compound & space group & case & functional & result \\
\hline
cubic gallium(III) arsenide & - & hydrogen in an interstitial position, defect charge of -1 & r2SCAN meta-GGA & minimum hydrogen–gallium separation r$_{min}$ 1.67 Å; spring constant for stretching between hydrogen and the closest gallium atom 6.2 eV/Å²; distance from H to each of its 2nd to 4th closest Ga neighbours 2.47 Å; H–Ga stretching force constant for the 2nd to 4th nearest Ga atoms -0.6 eV/Å²; H–As distance to the 3 nearest As neighbors 2.89 Å; spring constant along the H–As axis for each of the 3 nearest As atoms 1.3 eV/Å² \\
α-Ga2O3 & R-3c & interstitial H, charge +1 & r2SCAN meta-GGA & separation of hydrogen from its 2nd nearest neighbouring gallium atom 2.20 Å; radial H–Ga force constant k$_{r}$ (2nd closest neighbouring Ga atom) 3.2 eV/Å²; interatomic distance r(H–O) to the 3rd closest O atom 2.28 Å; H–O stretching force constant for the 3rd nearest O atom -0.4 eV/Å²; interatomic distance r(H–Ga) to the 3rd closest Ga atom 2.37 Å; H–Ga stretching force constant for the 3rd nearest Ga atom 2.0 eV/Å² \\